| formula | case | method | remark | result |
|---|---|---|---|---|
| Mo(110) (clean surface) | C atom (bonded to 3 H and Hf, and to 3 Mo of the surface) of intact adsorbed HfCp2Me2, surface coverage 0.89 nm⁻² | r²SCAN ΔSCF on r²SCAN+rVV10 geometries | its lab check passed, but had no case like this; partly dissociated, with a bond stretched by over 18%; at best metastable, as a reacted form is lower | C 1s core-level binding energy relative to EF (calibrated against one experimental peak) 284.93 eV |
| bare Si(100), with buckled dimers (p(2×2)) | C atom (in CH3; bonded to 3 H, and to Si of the surface) of reacted SiMe3(OMe) (split into C3H9OSi (on Si) and CH3 (on Si)), coverage 0.85 per nm² | r²SCAN ΔSCF on r²SCAN+rVV10 geometries | its lab check passed, but had no case like this; other products may be lower | C 1s core-level binding energy (CLBE, from the surface's pre-adsorption vacuum level, aligned to one measured peak) 288.86 eV |
| α-cristobalite SiO2(101) with 4.9 single silanols per nm² | C atom (in CH3AlCl; bonded to 3 H and Al) of the adsorbed product of the step O-H* + AlMe2Cl → O-AlMeCl* + CH4, coverage 0.61 per nm² | r²SCAN ΔSCF on r²SCAN+rVV10 geometries | its lab check passed, but had no case like this; the product may have lower forms | C 1s core-level binding energy (CLBE, from the surface's pre-adsorption vacuum level, aligned to one measured peak) 289.27 eV |
| Cu(111) (clean surface) | C atom (bonded to O and Co, and to Cu of the surface; one of 2 alike) of intact adsorbed CoCp(CO)2, surface coverage 1.14 nm⁻² | r²SCAN ΔSCF on r²SCAN+rVV10 geometries | its lab check passed, but had no case like this | C 1s core-level binding energy relative to EF (calibrated against one experimental peak) 285.92 eV |
| bare α-Al2O3(0001) | C atom (in CH3; bonded to 3 H, and to Al of the surface) of reacted AlMe2(OiPr) (split into C4H10AlO (on Al and O) and CH3 (on Al)), coverage 0.73 per nm² | r²SCAN ΔSCF on r²SCAN+rVV10 geometries | its lab check passed, but had no case like this; other products may be lower | C 1s core-level binding energy (CLBE, from the surface's pre-adsorption vacuum level, aligned to one measured peak) 288.85 eV |
| clean RuAl(110) slab | C atom (bonded to 3 H and N; one of 6 alike) of intact adsorbed HfCp(NMe2)3, surface coverage 1.00 nm⁻² | RPBE ΔSCF on r²SCAN+rVV10 geometries | its lab check passed, but had no case like this; partly dissociated, with a bond stretched by over 18%; at best metastable, as a reacted form is lower | C 1s core-level binding energy relative to EF (calibrated against one experimental peak) 285.46 eV |
| 0.25 ML O(hcp)/Ru(0001)-(2×2) | C atom (in CO; bonded to O, and to Ru of the surface) of the adsorbed product of the step Ru(dmbd)(CO)3 → Ru(dmbd)(CO)2* + CO* (dmbd = 2,3-dimethylbutadiene), surface coverage 0.99 nm⁻² | RPBE ΔSCF on r²SCAN+rVV10 geometries | its lab check passed, but had no case like this; the product may have lower forms | C 1s core-level binding energy relative to EF (calibrated against one experimental peak) 285.43 eV |
| hydroxylated monoclinic HfO2(-111), with 2.3 terminal OH and 2.3 bridging OH per nm² | C atom (bonded to 2 H and 2 C) of intact adsorbed Si(nPr)Cl3, coverage 0.76 per nm² | r²SCAN ΔSCF on r²SCAN+rVV10 geometries | its lab check passed, but had no case like this; at best metastable, as a reacted form is lower | C 1s core-level binding energy (CLBE, from the surface's pre-adsorption vacuum level, aligned to one measured peak) 290.02 eV |
| clean Si-Co-Si trilayer-terminated CoSi₂(111) | C atom (in C4H10AlO; bonded to 3 H and Al) of reacted AlMe2(OiPr) (split into C4H10AlO (on Co and Si) and CH3 (on Si)), surface coverage 0.91 nm⁻² | r²SCAN ΔSCF on r²SCAN+rVV10 geometries | its lab check passed, but had no case like this; other products may be lower | C 1s core-level binding energy relative to EF (calibrated against one experimental peak) 283.75 eV |
| amorphous InGaZnO4 with 6.9 OH per nm² | C atom (in a molecule with no bond to the surface; bonded to 3 C and Ru; one of 2 alike) of intact adsorbed Ru(EtCp)2, coverage 0.86 per nm² | r²SCAN ΔSCF on r²SCAN+rVV10 geometries | its lab check passed, but had no case like this; one small patch, and a learned potential made the glass; the surface is metastable, as it has a lower form | C 1s core-level binding energy (CLBE, from the surface's pre-adsorption vacuum level, aligned to one measured peak) 289.55 eV |
| hydroxylated wurtzite ZnO(0001), with 5.6 bridging OH per nm² | C atom (in C2H6In; bonded to 3 H and In; one of 2 alike) of the adsorbed product of the step O-H* + InMe3 → O-InMe2* + CH4, coverage 0.92 per nm² | HSE06 ΔSCF on r²SCAN+rVV10 geometries | its lab check passed, but had no case like this; the slab has an unscreened polarization field; the slab's own field lowers the top's lines by roughly 0.2 eV against the substrate's; the product may have lower forms | C 1s core-level binding energy (CLBE, from the surface's pre-adsorption vacuum level, aligned to one measured peak) 287.18 eV |
| bare Ir(111) | C atom (in C6H18HfN3; bonded to 3 H and N; C-N 1.47 Å; one of 5 alike) of the adsorbed product of the step Hf(NMe2)4 → Hf(NMe2)3* + NMe2*, coverage 0.98 per nm² | PBEsol ΔSCF on r²SCAN+rVV10 geometries | its lab check passed, but had no case like this; the product may have lower forms | C 1s core-level binding energy relative to EF (calibrated against one experimental peak) 285.22 eV |
| clean TiN(100) slab | C atom (bonded to 2 H and 2 C) of intact adsorbed EtCOOH, surface coverage 0.86 nm⁻² | PBEsol ΔSCF on r²SCAN+rVV10 geometries | its lab check passed, but had no case like this; at best metastable, as a reacted form is lower; the hole is probably overscreened in this small cell; a charge-transfer final state, so the main line may lie higher | C 1s core-level binding energy relative to EF (calibrated against one experimental peak) 286.89 eV |
| (1̄11)-oriented monoclinic ZrO₂ after surface hydroxylation (4.5 × 10¹⁴ OH/cm² in bridging sites) | C atom (in C7H12HfNO; bonded to H, 2 C and Hf; one of 5 alike) of the adsorbed product of the step O-Hf(C5H5)(NMe2)2* + H2O → O-Hf(C5H5)(NMe2)(OH)* + HNMe2 (earlier: HfCp(NMe2)3 binds at O-H and loses NMe2 as HNMe2), surface coverage 0.75 nm⁻² | HSE06 ΔSCF on r²SCAN+rVV10 geometries | its lab check passed, but had no case like this; the product may have lower forms | C 1s core-level binding energy (CLBE, from the surface's pre-adsorption vacuum level, aligned to one measured peak) 289.63 eV |
| W(110) (clean surface) | C atom (bonded to H and 2 C, and to 2 W of the surface; one of 2 alike) of intact adsorbed thiophene, surface coverage 0.88 nm⁻² | RPBE ΔSCF on r²SCAN+rVV10 geometries | its lab check passed, but had no case like this; at best metastable, as a reacted form is lower | C 1s core-level binding energy relative to EF (calibrated against one experimental peak) 284.40 eV |